First-principles data

We ran ωB97M-V/SMD//B3LYP-D4 on the first transition state in the aqueous cleavage of the B-F bond of [B(OH)F2-F]⁻ by OH⁻ (3 further explicit waters, etchant at 1 mol/L, dissociative path; at this point: B-F breaks) (remark: continuum solvation is poor at so high a charge) and found that its B-F Wiberg bond order (bond to the leaving group) is 0.18, its central B atomic charge (IAO) is 0.99 e and its charge of the departing F atom in the intrinsic atomic orbital basis is -0.67 e.